First-principles data

According to r2SCAN, a (210)-oriented surface of Ge1 Nb1 Pt1 (Pnma) (outermost layer Ge, subsurface Nb) has a surface energy of 1.5 J/m².

At the HSE06 level, a (11-20)-oriented surface of Ag1 F3 Mg1 (R-3c) (outermost layer 2 F, subsurface F, from the bulk band edges) shows an electron affinity of 3.8 eV.

According to r2SCAN+rVV10, Ni5SiSe2 (I4/mmm) has a calculated layer band gap of 0.00 eV.

At the HSE06 level, the point defect Vac_Zn in O4 Sb2 Zn1 (P42/mbc) (remark: further charges may be stable) shows a transition level above valence band (+2/-2) of 0.98 eV and a transition level below conduction band (+2/-2) of 2.64 eV.

According to r2SCAN, a dilute Cu impurity in Al4 C4 Hf1 (P-3m1) (remark: it replaces C) has a heat of solution at saturation of 2.22 eV and a change of volume of 7.5 Å³ per solute atom.

At the r2SCAN level, a (101)-oriented surface of Au2 Zr1 (I4/mmm) (outermost layer Au, subsurface Zr) shows a tensile surface stress averaged over directions of 1.3 N/m.

At the r2SCAN level, the (110) surface of FeNi8 (I4/mmm) (ending in 3 Ni over FeNi2) shows a tensile surface stress averaged over directions of 2.0 N/m.

At the r2SCAN level, a (110)-oriented surface of Ge1 In7 Ir1 O8 (F-43m) (outermost layer half a plane of In4O2, subsurface O) shows an outer atoms move out from slab middle (O) of -0.07 Å and an outer atoms move out from slab middle (In) of -0.27 Å.

According to HSE06, the point defect Vac_Cd in As1 Cd1 Na1 (Pnma) has a transition level above valence band (0/-1) of 0.02 eV, a transition level below conduction band (0/-1) of 0.22 eV, a transition level above valence band (-1/-2) of 0.08 eV and a transition level below conduction band (-1/-2) of 0.16 eV.

At the r2SCAN with HSE06 band edges level, a vanadium substitutional on La in H1 La1 Po1 (P-6m2) shows a unpaired electrons (charge +1) of 3 and a unpaired electrons (charge -1) of 3.

According to HSE06, a (10-14)-oriented surface of N2 Sr1 Zr1 (R-3m) (outermost layer N, subsurface SrZr, from the bulk band edges) has an electron affinity of 2.1 eV.

According to r2SCAN, a (40-1)-oriented surface of Al1 O4 Ta1 (C2/m) (outermost layer 2 O, subsurface Ta) has an outer atoms move out from slab middle (O) of 0.01 Å.